r2SCAN meta-GGA predicts that the Ca4YIn5(110) surface in P4/mmm (top layer Ca4YIn5, then Ca4YIn5) has an out-of-plane displacement of outer calcium atoms (positive away from the slab centre) of 0.17 Å, an out-of-plane displacement of outer yttrium atoms (positive away from the slab centre) of -0.24 Å and an out-of-plane displacement of outer indium atoms (positive away from the slab centre) of -0.04 Å.

r2SCAN meta-GGA predicts that the (01-12) surface of Y2CoRu3 in R-3m (ending in half a plane of CoRu over Y) has an out-of-plane displacement of outer ruthenium atoms (positive away from the slab centre) of -0.33 Å and an out-of-plane displacement of outer cobalt atoms (positive away from the slab centre) of -0.26 Å.